Computed values

According to DFT-PBEsol, the (001) surface of Ti<sub>5</sub>TaRu<sub>6</sub> (Immm, orthorhombic) (6.5 Å thick film) has a calculated VBM–CBM gap of 0.00 eV. At the DFT-r2SCAN level, Ga2Al6N4SbAs3 (Cm) (remark: doubtful: it includes the strain energy of another functional's geometry) shows an enthalpy of mixing ΔH<sub>mix</sub> from the Cmm2 end members GaAl<sub>3</sub>N<sub>2</sub>Sb<sub>2</sub> and GaAl<sub>3</sub>N<sub>2</sub>As<sub>2</sub> of 50.20 meV per atom.